Simulation summary

At the r2SCAN ΔSCF on r2SCAN+rVV10 geometries level, a Cl atom (in Cl4W; bonded to W, and to Co of the surface; one of 2 alike) of reacted WCl6 (split into Cl4W (on Co) and 2 × Cl (on Co)) on bare Co(0001) surface (areal coverage of 1.19 per square nanometer) (remark: its lab check passed, but had no case like this; other products may be lower) shows a BE(Cl 2p3/2) relative to the Fermi edge with single-line experimental calibration of 198.39 eV.